{"compound": "Mn substitution at W paired with a neighbouring H adatom, free-standing 2D 2H-WSe2", "method": "dielectric-dependent range-separated hybrid r²SCAN", "favoured charge state q for E_F in the middle of the gap [e]": 0.00, "upper limit of the stable charge-state range [e]": 1, "lowest thermodynamically stable charge state [e]": -1}
{"compound": "Sn on B's site in free-standing monolayer h-BN", "method": "r²SCAN+rVV10", "favoured charge state q for E_F in the middle of the gap [e]": -1}